DFT results

We ran r2SCAN+rVV10 on Al2Br8GeHg4Te5 (I-4) and found that its enthalpy of formation is -0.59 eV per atom. We ran r2SCAN on MnFe6CoRhPt (P4mm) and found that its enthalpy of formation is -0.22 eV per atom. We ran r2SCAN on NaLa2CuGa2Ta2O12 (P42/n) and found that its enthalpy of formation is -2.74 eV per atom. When CsK2NaGe9 (I4mm) is calculated with r2SCAN, the enthalpy of formation is -0.12 eV per atom. We ran r2SCAN on BeCo2Si (Fm-3m) and found that its enthalpy of formation is -0.49 eV per atom. We ran r2SCAN on D03 TaW3 and found that its enthalpy of formation is -0.09 eV per atom. When BBaCsF4H4O4Zn (I-4) is calculated with r2SCAN, the enthalpy of formation is -2.26 eV per atom. We ran r2SCAN on GeN4SnZn2 (Pmn2_1) and found that its enthalpy of formation is -0.20 eV per atom.